1. α-PbO2-type tin(IV) oxide, Lu on the Sn site, 1 of 8 replaced: AM05 (remark: doubtful: it includes the strain energy of another functional's geometry) ΔE$_{sub}$ -2.34 eV
2. MnCdBr$_4$ (No. 166), Ga on the Mn site, 1 of 4 replaced: HSE06 theoretical largest gap near E$_F$ 0.941 eV, theoretical gap between the highest occupied and lowest unoccupied levels 0.485 eV, M$_{tot}$ per cell 14.02 μB, largest single-site spin moment (m$_{max}$) 4.560 μB
3. MnTa$_2$ (No. 139), neutral missing Ta atom, simulation box of 27 atoms: r2SCAN average outward displacement of the defect's nearest neighbors -0.006 Å, maximum host-atom displacement 0.129 Å
4. In$_3$IrCa$_3$Ge$_2$(10-10) (No. 189), 19.0 Å slab: PBEsol surface energy σ 0.97 J/m2
5. Sn3S3Se2Te (Cm), sheet, 2 layers: LDA (remark: doubtful) IP 5.92 eV
6. ordered CaMg$_{0.5}$Zn$_{1.5}$ (No. 194), Ag on the Mg site, 1 of 6 replaced: PBEsol ΔE$_{sub}$ -0.41 eV
7. CuAgCo$_2$ (No. 156): SevenNet-l3i5 (machine-learned potential) compression modulus 157 GPa
8. BiBaS$_2$F(100) (No. 129), 10.5 Å slab: r2SCAN surface energy σ 0.56 J/m2